Ge1 Mg2 O6 Sn1 in R3, rhombohedral by PBE+D3(BJ) → formation enthalpy -2.14 eV atom⁻¹
Hf1 S1 Se1, nanosheet by PET-OMAD-S (machine-learned potential) → formation enthalpy -1.45 eV atom⁻¹